Computed values

1. hydroxylated α-cristobalite SiO2(101) (single silanols, 4.9 OH/nm²), Al atom (in CH3Al; bonded to C, and to 2 O of the surface) of the adsorbed product of the step O-AlMe2* + H → O-AlMe* + CH4 (earlier: AlMe3 monomer binds at O-H and loses Me as CH4), coverage 0.61 per nm²: r²SCAN+rVV10 (remark: the product may have lower forms) interatomic distance between bonded Al and C atoms 1.97 Å, min. Al-O bond length (to surface) 1.75 Å, d_max(Al–O) to the surface 2.03 Å, perpendicular height above the outermost heavy atom of the adsorbate-free substrate 0.9 Å